r2SCAN+U gives Ca2FeNb3Nd2O14 (P2/c, #13) a density of 5.42 g/cm³ and a ΔE vs. competing phases of 28 meV/atom.

RPBE predicts that a CrB-type molybdenum monoboride(111) slab (remark: on (111), next to B and Mo) has a dissociative adsorption barrier of gas-phase N2 (RPBE) of 1.23 eV and an E_ads(dissociated N2, adjacent fragments, RPBE) of -0.86 eV.

DFT-PBEsol gives B2Ti3 (P4/mbm, #127) a volume of 11.5 A^3/atom.

r2SCAN+rVV10 gives InScTe3 (Cmc2_1, #36) a density of 5.46 g/cm³, a ΔE vs. competing phases of 18 meV/atom and a cohesive energy per atom of 3.79 eV atom⁻¹.

a fit to the RPA's screening (on r2SCAN's bands) predicts that Ca2K2O7Si2 (P-31m, #162) has an inverse screening length of 1.43 Å⁻¹.

DFT-r2SCAN gives a HfN4Zr4(001) slab (I4/m, #87) (remark: on (001), C next to Zr, H to Hf and Zr) a r2SCAN dissociative adsorption energy of CH4 (adjacent fragments) of -0.36 eV.

DFT-r2SCAN predicts that La4Ge2Sb (I-42d) has a modulus of rigidity (G) of 27 GPa and a modulus of elasticity of 69 GPa.

r2SCAN+rVV10 predicts that a GaNdTe2(131) slab (Cmcm, #63) has an E_vac − EF of 3.47 eV.

r2SCAN+rVV10 predicts that AsAuCu2Te4 (I-42m, #121) has a magnetic moment of 0.00 μB per atom.

DFT-r2SCAN gives ZnIn2GeN4 (Pc) a vertical energy gap from the conduction band edge to the next band up of 2.79 eV, a minimum splitting between the top two valence bands near the VBM of 0.05 eV, a mh* along the lightest direction of 0.47 m_0, a hole effective mass in the heaviest direction of 2.29 m_0, a depth of the highest opposite-spin valence state below the valence band maximum of 0.00 eV and a vertical energy spacing from the valence band edge to the next band below of 0.11 eV.

DFT-r2SCAN gives a neutral Al vacancy (V_{Al}) in AlInS3 (P6_1, #169) (μ_Al at the Al-rich limit) a formation energy of 5.58 eV.

r2SCAN+rVV10 gives Pb8RhSn7Te16 (P1, #1) a density of 7.38 g/cm³, a ΔE vs. competing phases of 79 meV/atom, a cohesive energy per atom of 3.30 eV atom⁻¹ and a total DOS at the Fermi energy of 0.04 per eV per atom.

r2SCAN, of the electrons alone, at long wavelengths predicts that Ca2Ga2GeO7 (P2_1, #4) has a birefringence of 0.012 and a refr. index of 1.775.

DFT-HSE06 gives Ag4SnSe5 (P1) a calculated bandgap of 1.35 eV.

DFT-r2SCAN predicts that a rock-salt zirconium monocarbide(100) slab (Fm-3m, #225) (remark: on (100), with the saddle 0.38 eV below the gas) has an Ea(H2O(g) dissociative adsorption, r2SCAN) of 0.00 eV.

RPBE gives a Cu3Pd13S7(01-12) slab (R3m, #160) an E_surf of 0.75 J/m2.